Formula, Case, Functional, Remark, Reaction threshold energy from thermochemistry at 0 K [eV]
gas-phase DI channel e⁻ + GeCl2(OH)2 → 2e⁻ + GeCl(OH)2⁺ + Cl, -, CCSD(T)//ωB97X-D3(BJ), not checked against measurements, 11.97
the gas-phase dissociative ionization e⁻ + Me2O → CH2OMe + H⁺ + 2 e⁻, parent molecule: dimethyl ether, r2SCAN-D4//ωB97X-D3(BJ), -, 17.47
gas-phase ion-pair dissociation e⁻ + IrF(CO)3 → Ir(CO)3⁺ + F⁻ + e⁻, -, ωB97M-V//ωB97X-D3(BJ), not checked against measurements, 8.92
gas-phase dissociative ionization e⁻ + MoO2Cl2(NHMe2) → MoOCl2(NHMe2) + O⁺ + 2 e⁻, -, ωB97M-V//ωB97X-D3(BJ), not checked against measurements; a ground state's spin is unsure, 19.08
dissociative electron capture by ClF yielding Cl⁻ + F in the gas phase, -, B2GP-PLYP-D3(BJ)//ωB97X-D3(BJ), not checked against measurements, -1.08
gas-phase DI channel e⁻ + CO2 → 2e⁻ + CO⁺ + O, -, CCSD(T)//ωB97X-D3(BJ), not checked against measurements, 19.35
O⁺ fragment ion production via e⁻ + BOF2 → BF2 + O⁺ + 2e⁻ in the gas phase, -, r2SCAN-D4//ωB97X-D3(BJ), not checked against measurements, 19.40
gas-phase dissociative ionization e⁻ + HfF4(NCMe) → HfF4⁺ + MeCN + 2 e⁻, NCMe: acetonitrile, PBE0-D3(BJ)//ωB97X-D3(BJ), not checked against measurements, 14.65
gas-phase dissociative electron attachment e⁻ + MoCl(NCMe)2 → Mo(NCMe)2 + Cl⁻, NCMe: acetonitrile, ωB97M-V//ωB97X-D3(BJ), not checked against measurements, 0.88
gas-phase dissociative ionization e⁻ + TaF5(OMe2) → TaF5 + Me2O⁺ + 2 e⁻, -, B2GP-PLYP-D3(BJ)//ωB97X-D3(BJ), not checked against measurements, 11.01
the gas-phase dissociative electron attachment e⁻ + C2F5CH=CH2 → CF3CFCHCH2 + F⁻, "parent molecule: 3,3,4,4,4-pentafluoro-1-butene", r2SCAN-D4//ωB97X-D3(BJ), not checked against measurements, 0.88
Br-loss channel forming CoClBr⁻ in DEA to gaseous CoClBr2, -, CCSD(T)//ωB97X-D3(BJ), not checked against measurements; some of this molecule's thresholds have a large triples correction, -1.24
gas-phase DI channel e⁻ + YOCl → 2e⁻ + YCl⁺ + O, -, PBE0-D3(BJ)//ωB97X-D3(BJ), not checked against measurements, 13.03
the gas-phase dissociative ionization e⁻ + MoCpCl2 → MoCl2⁺ + Cp + 2 e⁻, -, r2SCAN-D4//ωB97X-D3(BJ), not checked against measurements, 12.19
gas-phase dissociative electron attachment e⁻ + SnCl3(OPh) → SnCl2(OPh)⁻ + Cl, -, PBE0-D3(BJ)//ωB97X-D3(BJ), not checked against measurements, -0.53
gas-phase dissociative ionization e⁻ + ScCl2(OEt) → ScCl2 + OEt⁺ (rearranged) + 2 e⁻, -, CCSD(T)//ωB97X-D3(BJ), not checked against measurements, 11.84
gas-phase ion-pair formation e⁻ + RhCp(SMe2) → Rh(SMe2)⁺ + Cp⁻ + e⁻, -, ωB97M-V//ωB97X-D3(BJ), not checked against measurements; a ground state's spin is unsure, 7.46
dissociative attachment process e + TaH2Cl → H⁻ + TaHCl in the gas phase, -, r2SCAN-D4//ωB97X-D3(BJ), not checked against measurements; a ground state's spin is unsure, 2.52
H⁺ fragment ion production via e⁻ + AlH3(PH3) → AlH2(PH3) + H⁺ + 2e⁻ in the gas phase, -, PBE0-D3(BJ)//ωB97X-D3(BJ), not checked against measurements, 16.99
the gas-phase dissociative ionization e⁻ + Te(SiH3)2 → Te(SiH3)⁺ + SiH3 + 2 e⁻, -, CCSD(T)//ωB97X-D3(BJ), not checked against measurements, 11.15
gas-phase dissociative electron attachment e⁻ + GaCpMe → GaMe + Cp⁻, -, ωB97M-V//ωB97X-D3(BJ), not checked against measurements, -0.61
gas-phase ion-pair formation e⁻ + ZnCl2(NMe3) → ZnCl(NMe3)⁺ + Cl⁻ + e⁻, -, ωB97M-V//ωB97X-D3(BJ), not checked against measurements, 6.85
gas-phase dissociative electron attachment e⁻ + SbMe2(NCO) → SbMe2 + NCO⁻, -, CCSD(T)//ωB97X-D3(BJ), not checked against measurements, -0.02
gas-phase DI channel e⁻ + SiClBrI2 → 2e⁻ + SiClI2⁺ + Br, -, B2GP-PLYP-D3(BJ)//ωB97X-D3(BJ), not checked against measurements, 10.98
reaction Ga(NH2)2(g) + e⁻ → Ga(NH2)(g) + NH2⁻(g), -, r2SCAN-D4//ωB97X-D3(BJ), not checked against measurements, 1.14
reaction WO(OH)(g) + e⁻ → WO(g) + OH⁻(g), -, r2SCAN-D4//ωB97X-D3(BJ), not checked against measurements; a ground state's spin is unsure, 3.63
"the gas-phase dissociative ionization e⁻ + 1,3-C4H6 → CH2CHCCH2 + H⁺ + 2 e⁻", "parent molecule: 1,3-butadiene", PBE0-D3(BJ)//ωB97X-D3(BJ), -, 17.67
gas-phase dissociative electron attachment e⁻ + i-C3F7 → CF3CF + CF3⁻, parent molecule: heptafluoroisopropyl radical, ωB97M-V//ωB97X-D3(BJ), not checked against measurements, 1.89
the gas-phase dissociative electron attachment e⁻ + SiH2(iPr) → SiH(iPr) + H⁻, -, ωB97M-V//ωB97X-D3(BJ), not checked against measurements, 1.96
the gas-phase dissociative electron attachment e⁻ + SiBr(NMe2) → SiBr + NMe2⁻, -, B2GP-PLYP-D3(BJ)//ωB97X-D3(BJ), not checked against measurements, 3.54
gas-phase dissociative electron attachment e⁻ + n-C4H10 → nPr⁻ + CH3, parent molecule: butane, CCSD(T)//ωB97X-D3(BJ), not checked against measurements, 3.77
CO⁺ + RhI(CO) + 2e⁻ fragmentation channel of gas-phase RhI(CO)2 under electron impact, -, CCSD(T)//ωB97X-D3(BJ), not checked against measurements; a ground state's spin is unsure, 16.02